Formula & Space group & System & Method & Remark & Result \\
\hline
MnCeCl$_3$F$_3$ & Cc & - & r²SCAN+U & - & energy of formation -2.75 eV per atom \\
TeO3 & Fd-3m & (100) surface & DFT-r2SCAN & may be polar & surface energy 0.96 J/m² \\
FeY$_4$As$_4$O & Pmmn & - & r²SCAN+rVV10 & - & largest atomic moment 2.75 μB; magnetisation 0.00 T; size of the spin polarisation at Fermi level 0.00 % \\
Ni2In2O5 & C2/c & - & r²SCAN+U & - & density 6.82 g/cm³; energy above competing phases 114 meV/atom \\
WZn$_3$O$_6$ & R$\bar{3}$ & - & DFT-r2SCAN & - & computed band gap 2.76 eV \\
Ti$_2$GaSbO$_8$ & Immm & - & r²SCANh & - & energy of formation -2.59 eV per atom \\
Ag$_2$CsF$_5$ & C2/c & - & DFT-r2SCAN & - & largest atomic moment 0.42 μB; magnetisation 0.00 T \\
VPtO$_2$ & C2/m & - & r²SCAN+U & the magnetic order is undecided & largest atomic moment 1.02 μB; magnetisation 0.31 T; size of the spin polarisation at Fermi level 59 %; lead of parallel spins over the best other order 1 meV per magnetic atom \\
Tl$_2$Pd$_5$NiH$_2$ & P4/mmm & - & DFT-PBEsol & - & net moment 0.00 μB per atom \\
Ta$_3$O$_2$ & P4/mmm & - & DFT-r2SCAN & - & net moment 0.00 μB per atom \\
ZnCoPF & Cmc2$_1$ & - & r²SCAN+rVV10 & the magnetic order is undecided & largest atomic moment 0.32 μB; magnetisation 0.05 T; size of the spin polarisation at Fermi level 33 %; lead of parallel spins over the best other order 0.0 meV per magnetic atom \\
MoSi$_2$O$_6$ & C2/m & - & r²SCAN+rVV10 & - & net moment 0.00 μB per atom \\